Calculated properties

Sn3N4 [P31c] by GGA-PBE => electron effective mass 0.10 m_0
V2IrNiSi2 [R3m], on the lattice of V2CoNiSi2 by GGA-PBE => magnetic moment 0.15 μB/atom
cubic NbMoCo4 [F-43m], +3% [111] uniaxial strain by PW91 => calculated band gap Eg 0.00 eV
SnS2 (tin disulfide), free-standing 2D crystal by r²SCAN => electron affinity 5.25 eV